Simulation summary

Q: What does HSE06 + spin-orbit coupling give for the AlP1−xSbx (x = 0.25)/GaAs interface, strained to GaAs (001) (remark: the electron barrier from the first layer into the second and hole barrier from the first layer into the second missed their lab checks)?
A: The conduction band step from AlP0.75Sb0.25 to GaAs is 0.105 eV.

Task: estimate the DFT-r2SCAN result for gold-197 Mössbauer spectra of AuBi2Pd [P-3m1].
Answer: gold quadrupole splitting Δ -1.88 mm/s, zz component of the Au electric-field-gradient tensor in its principal axis system -17.7 ×10²¹ V/m² and EFG asymmetry (Au) 0.00

Q: What does r²SCAN shifted to the HSE06 gap give for Ca2F7Na2 [P-4m2]?
A: The direct absorption coefficient at 589 nm is 9.4 per μm.

Task: estimate the HSE06 + spin-orbit coupling result for the GaP1−xSbx (x = 0.4375)/Ge interface, strained to Ge (110) (remark: this method failed a lab check: barrier for electrons).
Answer: conduction band step from GaP0.5625Sb0.4375 to Ge -0.286 eV

Q: What does r²SCAN+U give for F5MgV [C2/c] (remark: elastically unstable)?
A: The stiffness coefficient c44 is -34.3 GPa and the stiffness coefficient c66 is 7.1 GPa.

Q: What does r²SCAN + spin-orbit coupling give for BaFMnSb [P4/nmm]?
A: The orbital moment per Mn atom (M ∥ c) is 0.033 Bohr magnetons and the orbital moment μ_L of Mn for spins parallel to the a axis is 0.025 Bohr magnetons.

Task: estimate the DFT-r2SCAN result for NbO25Ta9 [I-4].
Answer: rms displacement of Ta perpendicular to c at 298 K 0.058 Å

Q: What does r²SCAN + spin-orbit coupling give for BaMnO8V2 [P-3]?
A: The orbital moment per Mn atom (M ∥ c) is -0.016 Bohr magnetons and the orbital moment μ_L of Mn for spins parallel to the a axis is -0.016 Bohr magnetons.

Q: What does r²SCAN + spin-orbit coupling give for CrGe2LiO6 [C2/c]?
A: The MAE per unit volume is 0.024 MJ/m³ and the magnetic anisotropy ΔE is 0.017 meV per magnetic atom.

Task: estimate the r²SCAN+U result for EuCdSn [P63mc].
Answer: Curie-Weiss temperature θ_CW -0.034 K

Q: What does DFT-r2SCAN give for La3AuO6 [P2/m] (at 300 K)?
A: The median v_g (heat carriers, highest-κ direction) is 2.0 km/s and the median τ of heat-carrying phonons along the κ_max direction is 3.1 ps.

Task: estimate the DFT-r2SCAN result for C4HgN4S4Zn [I-4].
Answer: zz component of the Hg electric-field-gradient tensor in its principal axis system 8.98 ×10²¹ V/m², EFG asymmetry (Hg) 0.00, absolute value of eQV_zz/h at the mercury nucleus 84.0 MHz and highest nuclear quadrupole resonance frequency of mercury 42.0 MHz